First-principles data

At the r2SCAN+U level, MnSbO4 (Pbcn) shows an electron mass (along a) of 1.6 m_e, an electron mass (along c) of 1.6 m_e and an electron mass (along b) of 3.0 m_e. According to r2SCAN+U+rVV10, MoSeCl3 (C2/c) has an electron mass (along b) of 29 m_e.